Calculated properties

compound	space group	case	functional	calculated gap between filled and empty levels [eV]	net spin moment of the cell [μB]	largest spin moment on one atom [μB]
Y2CuS2Te2O14	P-1	Se substituting for S, 1 in 6	HISS	5.186	3	0.800